{"compound": "Sr2AgAuPSb", "space_group": "Cm", "method": "r²SCAN", "density [g/cm³]": 6.748, "mean distance to the nearest neighbour [Å]": 2.860, "lattice constant a [Å]": 18.86, "lattice constant b [Å]": 4.587, "lattice constant c [Å]": 7.931, "β of the conventional cell [°]": 114.8}
{"compound": "L12 VRh₃", "system": "-1.2% uniaxial strain parallel to [001]", "method": "r²SCAN", "density [g/cm³]": 11.16, "mean distance to the nearest neighbour [Å]": 2.658, "shortest distance from V to its first shell of neighbours [Å]": 2.658, "longest distance from V to its first shell of neighbours [Å]": 2.679, "mean transverse strain [%]": 0.380}
{"compound": "zinc-blende CdSe", "space_group": "F-43m", "system": "-3% uniaxial strain along [110]", "experiment": "unstrained CdSe (sphalerite, F-43m): density 5.674 g/cm³", "method": "HSE06", "density [g/cm³]": 5.539, "mean distance to the nearest neighbour [Å]": 2.649, "shortest distance from Cd to its first shell of neighbours [Å]": 2.649, "longest distance from Cd to its first shell of neighbours [Å]": 2.656, "mean transverse strain [%]": 1.015}
{"compound": "Mg₃CoMn₆O₁₆", "space_group": "#156", "method": "GGA-PBEsol", "remark": "not the ground state", "density [g/cm³]": 4.560, "mean distance to the nearest neighbour [Å]": 1.891, "lattice constant a [Å]": 5.714, "lattice constant c [Å]": 9.241, "mean distance from Mg to its 4 nearest neighbours [Å]": 2.020, "mean distance from Co to its 4 nearest neighbours [Å]": 1.898}
{"compound": "La₂LiCuZn₄", "space_group": "#38", "method": "r²SCAN", "density [g/cm³]": 6.500, "mean distance to the nearest neighbour [Å]": 2.674, "lattice constant a [Å]": 7.032, "lattice constant b [Å]": 4.558, "lattice constant c [Å]": 9.720, "mean distance from the Li site to its 9 nearest neighbours [Å]": 2.806}
{"compound": "Ti3W3Al2C4", "space_group": "P-3m1", "method": "r²SCAN", "density [g/cm³]": 8.838, "mean distance to the nearest neighbour [Å]": 2.225, "lattice constant a [Å]": 3.054, "lattice constant c [Å]": 18.54, "mean distance from the W site to its first shell of neighbours [Å]": 2.146}
{"compound": "MoSe3", "space_group": "Imma", "method": "GGA-PBEsol", "density [g/cm³]": 6.260, "mean distance to the nearest neighbour [Å]": 2.467, "lattice constant a [Å]": 7.053, "lattice constant b [Å]": 8.610, "lattice constant c [Å]": 5.816, "mean distance from the Se site to its first shell of neighbours [Å]": 2.469}
{"compound": "HgNi", "space_group": "#221", "system": "ε_biax = -1.5% in the (001) plane", "experiment": "unstrained HgNi (AuCu (L1_0) type, P4/mmm): density 15.4 g/cm³ (X-ray density, X-ray diffraction)", "method": "r²SCAN", "density [g/cm³]": 14.33, "mean distance to the nearest neighbour [Å]": 2.693, "shortest distance from Hg to its first shell of neighbours [Å]": 2.693, "longest distance from Hg to its first shell of neighbours [Å]": 2.693, "strain normal to the (001) plane [%]": 2.894}
{"compound": "Mg4Cu3Ga", "space_group": "P4/mmm", "method": "r²SCAN", "density [g/cm³]": 4.653, "mean distance to the nearest neighbour [Å]": 2.728, "mean distance from the Cu site to its 8 nearest neighbours [Å]": 2.712}
{"compound": "Ta₂WSnTe₈", "space_group": "#156", "method": "r2SCAN+rVV10", "density [g/cm³]": 8.311, "mean distance to the nearest neighbour [Å]": 2.835, "lattice constant a [Å]": 3.667, "lattice constant c [Å]": 28.92, "mean distance from the Te site to its 3 nearest neighbours [Å]": 2.836}
{"compound": "BeZnS2", "space_group": "Pmc21", "method": "r²SCAN", "density [g/cm³]": 3.405, "mean distance to the nearest neighbour [Å]": 2.168, "lattice constant a [Å]": 3.601, "lattice constant b [Å]": 6.296, "lattice constant c [Å]": 5.957, "shortest distance from Zn to another atom [Å]": 2.310}
{"compound": "CaLaZn₄", "space_group": "#44", "method": "r²SCAN", "density [g/cm³]": 5.657, "mean distance to the nearest neighbour [Å]": 2.794, "lattice constant a [Å]": 4.597, "lattice constant b [Å]": 7.464, "lattice constant c [Å]": 7.537, "mean distance from the Zn site to its 10 nearest neighbours [Å]": 3.015}
{"compound": "HfPd₂", "space_group": "#139", "experiment": "a = 3.4 Å (MoSi2 type)", "method": "r²SCAN", "density [g/cm³]": 12.87, "mean distance to the nearest neighbour [Å]": 2.788, "lattice constant a [Å]": 3.405, "lattice constant c [Å]": 8.712, "mean distance from the Hf site to its 14 nearest neighbours [Å]": 2.988}
{"compound": "Y₃LuGa₂B₂", "space_group": "#8", "method": "r²SCAN", "density [g/cm³]": 6.322, "mean distance to the nearest neighbour [Å]": 2.575, "lattice constant a [Å]": 8.270, "lattice constant b [Å]": 7.462, "lattice constant c [Å]": 5.532, "β of the conventional cell [°]": 112.0}
{"compound": "MgP", "space_group": "#187", "method": "GGA-PBEsol", "density [g/cm³]": 2.501, "mean distance to the nearest neighbour [Å]": 2.633, "lattice constant a [Å]": 4.002, "lattice constant c [Å]": 5.293, "mean distance from the Mg site to its 6 nearest neighbours [Å]": 2.663}
{"compound": "Y₃GaC", "space_group": "#221", "method": "GGA-PBEsol", "density [g/cm³]": 5.211, "mean distance to the nearest neighbour [Å]": 2.602, "lattice constant a [Å]": 4.807, "mean distance from the Y site to its 2 nearest neighbours [Å]": 2.403}